compound  symmetry  case  functional  remark  (PF/τ)_max (300 K) [×10¹⁰ W/(m K² s)]  (PF/τ)_max (600 K) [×10¹⁰ W/(m K² s)]  (PF/τ)_max (900 K) [×10¹⁰ W/(m K² s)]
GaAl4Sb5 (gallium aluminum antimonide)  Imm2  p-type transport  r²SCAN with spin–orbit coupling  The undoped crystal's own electrons and holes change the coefficient by 10 μV/K or more up to 10¹⁸ per cm³ at 900 K, and the second set's often at heavier doping and lower temperature too. Those values hang on the gap, and on giving electrons and holes the same relaxation time. r2SCAN usually makes a gap too narrow. HSE06 gives these bands a gap of 1.38 eV  5.2  16  32